Computed values

* LaOCl (001)/SnO2 (110) interface: r²SCAN+rVV10 with HSE06 band edges valence offset (film less substrate) 0.31 eV, conduction offset (film less substrate) 3.06 eV
* film of MnGa (001) on CoAl2O4 (100): r²SCAN+rVV10 (remark: this method failed a lab check: work of separation) work of separation 2.60 J/m²